PBEsol run on Cs2KIn2I5 (C2/m) finished: formation energy = -1.21 eV per atom
HSE06 run on CaMgAg4Se8 (I-4) finished: formation energy = -0.38 eV per atom
PBEsol run on In3GaS2Se4 (Cm) finished: formation energy = -0.50 eV per atom
r2SCAN+SOC run on Zr3N (P6322) finished: formation energy = -1.05 eV per atom
WC run on InGa5NP4As (R3) (remark: doubtful: it includes the strain energy of another functional's geometry) finished: formation energy = -0.27 eV per atom
vdW-DF2 run on Ta2ZnGa3 (R-3m) finished: formation energy = 0.19 eV per atom
r2SCAN+rVV10 run on Rb2GeF4Br2 (I4/mmm) finished: formation energy = -2.49 eV per atom
AM05 run on TiPdCuIn (F-43m) finished: formation energy = -0.39 eV per atom